Fe2TlSe2 (I4/mmm)
functional: r2SCAN-L
remark: doubtful: it includes the strain energy of another functional's geometry
enthalpy of formation: -0.3 eV per atom

CoCu6 (R-3m)
functional: EAM (force field)
lowest Γ-point phonon frequency excluding acoustic modes (imaginary reported as negative): 46.67 cm⁻¹

cubic SrMn₇O₁₂
functional: AM05
net magnetic moment μ: 1.3 μ_B/atom

ZrPt₂In₅ (No. 139)
functional: WC
electronic density of states near the Fermi level (within about 0.2 eV): 0.308 states/eV per atom

Ta₃Pd₂ (No. 139), +3% biaxial strain parallel to (100)
functional: r2SCAN
volume: 17 Å^3/atom

ZnCdHg₃S₂Te₃ (No. 6), +0.5% biaxial strain parallel to (001)
functional: HSE06
theoretical band gap: 0.0 eV

Co₆Ga₅Ge (No. 65), FM state
functional: LDA
remark: doubtful: it includes the strain energy of another functional's geometry
enthalpy of formation: -0.3 eV per atom

MnPd₂Au (No. 225)
functional: PBEsol
electronic density of states near the Fermi level (within about 0.2 eV): 0.258 states/eV per atom
average Fermi velocity: 6.903 10⁵ m/s
spin polarization near the Fermi level: 5.72 %
maximum spin magnetic moment on a single atom: 3.881 μB

WMo2O8 (P-3m1)
functional: rev-vdW-DF2
volume: 16 Å^3/atom

YZr₈ (No. 191)
functional: r2SCAN+SOC
volume: 24 Å^3/atom

ilmenite CdSnO3 (R-3)
functional: HSE06
theoretical direct band gap: 2.908 eV
measured: band gap 3.07 eV (ilmenite)

La₂Ni₂SnSiN₂ (No. 99)
functional: WC
volume: 17 Å^3/atom